DFT results

S1 Se1 Sn1 [No. 127] by r2SCAN meta-GGA -> atomic volume 24 Å³ per atom
Ba2 O3 Zn1 [No. 71], uniaxial strain ∥ [100]: +2% by DFT (PBEsol) -> hole eff. mass (directional harmonic avg.) 1.426 m_e, strain energy E_s 1.751 meV atom⁻¹, stress along the uniaxial loading direction (positive for tension) 1.763 GPa
Ag3PSe4 [Pmn21], +3% biaxial strain in the (001) plane by HSE06 hybrid DFT (remark: doubtful: this method may have relaxed the cell to another structure than the given one) -> calculated direct band gap 1.339 eV, strain energy E_s 9.393 meV atom⁻¹, avg. in-plane stress (+ = tension) 1.931 GPa
Hf4 S2 Se10 Ti1 Zr1 [No. 1], biaxially strained by +2% in the (001) plane by MACE-MPA-0+D3(BJ) (machine-learned potential) -> atomic volume 24 Å³ per atom
Si4 Ta1 Zr5 [No. 83] by PET-OMAD-S (machine-learned potential) -> B_0 131 GPa
fluorite calcium difluoride, +1% axial strain along [111] at fixed cross-section by WC -> effective mass of electrons 0.55 m_e
MgNbOsAl [F-43m] by DFT-LDA -> frequency of the lowest Γ-point optical mode (negative values denote imaginary frequencies) 174.5 cm-1
Se2 Ta1 Te2 Zr1 [No. 164] by optB86b-vdW (remark: doubtful: it includes the strain energy of another functional's geometry) -> heat of formation -0.8 eV atom⁻¹
ordered GaI0.5Br0.5 [No. 12], biaxially strained by -1.6% in the (001) plane by HSE06+D3 -> a 8.782 angstrom, length of lattice vector b 4.548 angstrom, length of lattice vector c 14.64 angstrom, mass density 4.053 g cm⁻³, mean nearest-neighbour distance 2.543 angstrom, minimum first-shell distance around Br 2.554 angstrom
Al2 Ge4 La2 Sr1 [No. 1], P1 ordering by r2SCAN meta-GGA -> mass density 5.540 g cm⁻³, mean nearest-neighbour distance 2.731 angstrom, a 6.363 angstrom, length of lattice vector b 8.466 angstrom, length of lattice vector c 9.068 angstrom
α-silver gallate [No. 166], biaxially strained by +1.5% in the (0001) plane by MVS (remark: doubtful) -> hole eff. mass (directional harmonic avg.) 1.083 m_e
Cu1 Nb8 Ni3 [No. 12] by HSE06 hybrid DFT -> heat of formation 0.0 eV atom⁻¹